{"formula": "WSi2", "sg": "#139", "case": "Co replacing Si (Co_Si), element-rich limits at μ_i = μ_i(pure element) or where a vacancy formation energy reaches zero, other compounds neglected", "xc": "r²SCAN", "remark": "not checked against measurements; may not be converged with the cell's size; the lone guest isn't fully relaxed", "defect formation energy of dissolved Co, W-rich chemical potentials, bulk Co reference [eV]": 1.27, "defect formation energy of dissolved Co, Si-rich chemical potentials, bulk Co reference [eV]": 1.73}
{"formula": "CH4* dissociation into CH3* and H* on the Si-terminated C49-TiSi2(021) surface (a < c < b)", "xc": "RPBE//rev-vdW-DF2", "remark": "not checked against measurements", "ΔE of reaction with adsorbates at infinite separation [eV]": -0.12}
{"formula": "amorphous indium gallium oxide with an atomic In:Ga ratio of 2:1", "case": "H atom (neighbours In at 1.85 Å (which has 5 O); nearest O at 2.54 and 2.59 Å) at interstitial H (charge -1; as H on metal; nearest metals In at 1.9 Å, Ga at 2.4 Å, In at 2.6 Å, Ga at 2.9 Å and In at 3.0 Å)", "xc": "HSE06 on r2SCAN geometries", "remark": "such values missed their lab check, which had only other elements; a learned potential made the glass; usually not the lowest form at this charge", "²H quadrupolar coupling constant (C_Q) [MHz]": 0.045, "η_Q": 0.15}
{"formula": "gaseous AlH2(iPr-amd)", "case": "10 Pa in 100 Pa of N2, iPr-amd: N,N'-diisopropylacetamidinate", "xc": "unimolecular rate theory on ωB97M(2)//PBE0-D3(BJ)", "remark": "the same calculation in ωB97M-V missed its lab check on main-group rates", "upper bound on the total one-step unimolecular decomposition rate constant, as log10(k/s⁻¹), at 100 °C": -19.2, "upper bound on the total one-step unimolecular decomposition rate constant, as log10(k/s⁻¹), at 200 °C": -12.5, "upper bound on the total one-step unimolecular decomposition rate constant, as log10(k/s⁻¹), at 300 °C": -8.1, "upper bound on the total one-step unimolecular decomposition rate constant, as log10(k/s⁻¹), at 400 °C": -5.0, "temperature for an upper-limit total one-step unimolecular decomposition rate of 0.01 s⁻¹ [°C]": 515}
{"formula": "low-density amorphous structure of InGaZnO4 at 4.75 grams per cubic centimetre", "case": "O atom (bonded to 1 In, 1 Ga and 1 Zn; 3.20 Å from the defect) at interstitial H (charge +1; as a hydroxyl; nearest metals Ga at 2.4 Å, Zn at 2.5 Å, Zn at 2.7 Å, Zn at 2.7 Å and Zn at 3.2 Å)", "xc": "LAK on r2SCAN geometries", "remark": "such values missed their lab check; a learned potential made the glass", "¹⁷O quadrupole coupling constant (C_Q) [MHz]": 4.80}
{"formula": "reactant-complex minimum on the gas-phase potential energy surface for the protolysis TiF4 + (CH3)3CNH2 → Ti((CH3)3CNH)F3 + HF", "case": "2S+1 = 1", "xc": "ωB97X-D3(BJ)", "length of the Ti–F bond that is cleaved in the reaction [Å]": 1.77, "Ti–F Mayer BO (bond cleaved in the reaction)": 0.92, "length of the H–N bond that is cleaved in the reaction [Å]": 1.02, "H–N Mayer BO (bond cleaved in the reaction)": 0.96, "Ti-N internuclear distance for the bond formed in going from reactants to products [Å]": 2.31, "Mayer bond index of the Ti-N bond that the reaction creates": 0.39}
{"formula": "monoclinic HfO2", "sg": "#14", "case": "Mo replacing Hf (Mo_Hf), spin state with total moment 1 μB for defect charge +1 and 2 μB for defect charge 0", "xc": "HISS", "remark": "the host also self-traps holes; from an extrapolated curve; such barriers missed their lab check, and real ones can be far lower", "height of the crossing point above the initial-state minimum in the configuration coordinate diagram, hole capture at q = 0 [eV]": 0.95}
{"formula": "cubic VN", "xc": "rev-vdW-DF2", "remark": "has imaginary modes", "shortest N-N interatomic distance [Å]": 2.900, "minimum N-V distance [Å]": 2.050, "shortest V-V interatomic distance [Å]": 2.900}